DFT results

Within DFT (r2SCAN), the (11-20) face of Pd5Zn2In2 [#164] is found to have a surface energy per unit area of 1.12 J/m2.
Within DFT (r2SCAN), the (110) face of HfCuSi [#139] is found to have a surface energy per unit area of 1.97 J/m2.
Within DFT (r2SCAN), the (103) face of Mg2AuGa8 [#123] is found to have a surface energy per unit area of 0.54 J/m2.
Within r2SCAN+rVV10, the (201) surface of Tl2Ag2TeS [P21/m] is found to have a surface energy per unit area of 0.43 J/m2.
The (001) face of TlYTe4 [#140] was studied in DFT (r2SCAN) (remark: may be polar), where its surface energy per unit area equals 0.33 J/m2.
Within DFT (r2SCAN), the (10-11) surface of Er2Hg3Ga [P3m1] (remark: perhaps lowered by a distortion) is found to have a surface energy per unit area of 1.10 J/m2.
The (101) surface of Zn2GeO4 [I-42d] was studied in DFT (r2SCAN), where its surface energy per unit area equals 1.06 J/m2.
The (210) face of Nb12GaGe3 [#202] was studied in DFT (r2SCAN), where its surface energy per unit area equals 2.11 J/m2.
Within r2SCAN+rVV10, the (221) face of Sn3S4 [#221] is found to have a surface energy per unit area of 0.11 J/m2.
The (100) surface of Rb4ZnGa12Sb4P6 [I-43m] was studied in DFT (r2SCAN), where its surface energy per unit area equals 0.65 J/m2.
Within DFT (r2SCAN), the (0001) surface of SrNi2Si [R-3m] (no spin) is found to have a surface energy per unit area of 1.10 J/m2.
Within r2SCAN+U, the (310) face of Pt2TiO6 [#60] is found to have a surface energy per unit area of 1.35 J/m2.
Within DFT (r2SCAN), the (001) face of Sr21La6O26 [#139] is found to have a surface energy per unit area of 0.43 J/m2.
Within r2SCAN+rVV10, the (01-12) surface of Ba2Pb(TeO3)3 [P3] is found to have a surface energy per unit area of 0.44 J/m2.
Within DFT (r2SCAN), the (130) face of TaV2P [#63] is found to have a surface energy per unit area of 2.54 J/m2.
The (130) face of V4CrC4 [#87] was studied in DFT (r2SCAN), where its surface energy per unit area equals 2.06 J/m2.
The (105) face of BaFe2As2 (Ba-122) [#139] was studied in DFT (r2SCAN), where its surface energy per unit area equals 0.75 J/m2.
The (001) face of La4GeI5 [#12] was studied in r2SCAN+rVV10, where its surface energy per unit area equals 0.27 J/m2.
Within DFT (r2SCAN), the (001) face of Cu3TeS2 [#44] is found to have a surface energy per unit area of 0.43 J/m2.
Within r2SCAN+D4, the (01-12) face of LiZrTe2 [#164] is found to have a surface energy per unit area of 0.46 J/m2.
The (012) face of Te2Se [#13] was studied in DFT (r2SCAN), where its surface energy per unit area equals 0.09 J/m2.
Within DFT (r2SCAN), the (111) face of YBi3O6 [#206] is found to have a surface energy per unit area of 0.29 J/m2.
The (100) face of MgAl4Te7 [#4] was studied in DFT (r2SCAN), where its surface energy per unit area equals 0.33 J/m2.
The (100) surface of HgZn10Tl [I41/amd] was studied in DFT (r2SCAN), where its surface energy per unit area equals 0.64 J/m2.
The (011) face of orthorhombic calcium silicon nitride was studied in DFT (r2SCAN), where its surface energy per unit area equals 1.72 J/m2.
The (201) face of WTc3 [#131] was studied in DFT (r2SCAN), where its surface energy per unit area equals 3.03 J/m2.
Within DFT (r2SCAN), the (21-30) surface of Hf2Mo3Si [P63/mmc] is found to have a surface energy per unit area of 2.58 J/m2.
Within DFT (r2SCAN), the (310) face of pretulite (scandium orthophosphate) is found to have a surface energy per unit area of 0.92 J/m2.
The (130) face of Al2TeO6 [#60] was studied in DFT (r2SCAN), where its surface energy per unit area equals 1.75 J/m2.
The (100) face of B1 aluminum nitride was studied in r2SCAN+rVV10, where its surface energy per unit area equals 1.80 J/m2.
The (221) surface of CoNi3H8 [Pm-3m] (no spin) was studied in DFT-PBEsol, where its surface energy per unit area equals 0.86 J/m2.
Within DFT (r2SCAN), the (0001) face of NiPd3O8 [#164] (spin-paired calculation) is found to have a surface energy per unit area of 0.05 J/m2.